DFT results

| Formula | Symmetry | Functional | Result |
|---|---|---|---|
| C38H30N2O2 | No. 2 | r2SCAN+rVV10 shifted to the HSE06 gap | n (λ = 589 nm, E at 29° to c) 1.78; n(589 nm) at 46° from the b axis 1.87; index of refraction at 589 nm along a principal axis tilted 35° from a 2.17 |
| C2H2AgClN2S2 | P212121 | r2SCAN+rVV10 shifted to the HSE06 gap | n (E ∥ a, λ = 589 nm) 1.88; n_b(589 nm) 2.20; n_c(589 nm) 2.15 |
| Ta4Ni5Sn5 | No. 82 | r2SCAN shifted to the HSE06 gap | index of refraction at 589 nm for light polarized perpendicular to the c-axis 4.76; n_c(589 nm) 5.35 |
| KSrBi | No. 62 | r2SCAN shifted to the HSE06 gap+SOC | n (E ∥ a, λ = 589 nm) 3.68; n_b(589 nm) 3.64; n_c(589 nm) 3.68 |